Computed values

At the r²SCAN level, an O atom (bonded to 2 In and 1 Ga; 2.93 Å from the defect) at interstitial H (charge -1; as H on metal; nearest metals Ga at 1.7 Å, Zn at 1.9 Å, Ga at 2.4 Å, Ga at 2.6 Å and Ga at 3.2 Å) in amorphous InGaZnO4 (cooled at 3 K/ps) (remark: not checked against measurements; a learned potential made the glass; usually not the lowest form at this charge; without the cell's charged background, about 0.2 eV higher per unit of positive charge; with the core hole its sign may differ) shows an initial-state O 1s binding-energy shift (relative to its element's mean in the defect-free film) of -0.32 eV and an initial-state O 1s binding-energy shift (relative to the same atom without the defect) of -0.22 eV.